Simulation summary

Within r2SCAN, Fe substituting for Al at the unstable stacking fault for [001] slip on the (110) plane of ruthenium aluminide [Pm-3m] (remark: this method probably overstates the magnetism) is found to have a magnetic moment of Fe at the site nearest the fault plane of 3.17 Bohr magnetons and a magnetic moment of Fe far from the fault of 2.79 Bohr magnetons.
Fe replacing Mo at a stacking fault with (110) fault plane in molybdenum disilicide [I4/mmm] (fault vector 1/4[1-11]) was studied in r2SCAN, where its magnetic moment of Fe at the site nearest the fault plane equals 1.49 Bohr magnetons and its magnetic moment of Fe far from the fault equals 1.82 Bohr magnetons.